DFT results

Compound, Symmetry, Method, Magnetic moment [μB/atom]
Li3RhIn2, P-62m, r2SCAN, 0.00
AgBa2SbO6, I4/m, r2SCAN+rVV10, 0.00
LaFe3CoB4, Pc, r2SCAN, 0.00
YBiO2Br2, P4mm, r2SCAN+rVV10, 0.00